compound  symmetry  case  method  remark  result  measured
Mo  Im-3m  -  DFT-r2SCAN  -  density 10.19 g/cc; energy relative to competing phases 2 meV/atom; cohesive energy per atom 5.63 eV atom⁻¹; density of states at the Fermi level 0.55 per eV per atom  density = 10.2 g/cm³ (cubic), cohesive energy = 157.3 kcal/mol, or 6.821 eV per atom (A2, heat of sublimation at 298 K)
Ge1 O4 W1  No. 12  start: r²SCAN  G0W0@r2SCAN  -  minimum direct G0W0 band gap (r2SCAN starting point) 1.70 eV; G₀W₀/r²SCAN gap difference E$_g$(direct) − E$_g$(fundamental) 0.51 eV  -
Al1 Co2 La1  No. 51  -  DFT-r2SCAN  the magnetic order is undecided  net spin moment 0.0 μ_B/atom  -
Fe2CoPd3  P4/mmm  -  DFT-r2SCAN  -  site magnetic moment (max.) 3.25 μB; saturation magnetisation μ_0M_s 1.29 T; absolute spin polarisation at the Fermi level 49 %; energy change from FM to the most stable non-FM ordering 6 meV per magnetic atom  -
Mg1 Pb1 Pd2  No. 225  -  DFT-r2SCAN  -  heat of formation -0.5 eV atom⁻¹  -
I1 Nd5 Zn4  No. 123  -  r2SCAN+rVV10  -  B$_0$ 51 GPa  -
Al1 As6 Ga3 In2  No. 31  -  r2SCAN+rVV10  -  rigidity modulus 39 GPa; modulus of elasticity in tension 98 GPa  -
K2 Sr8 Te9  No. 166  -  vdW-DF-cx  -  average volume per atom 37 Å³ per atom  -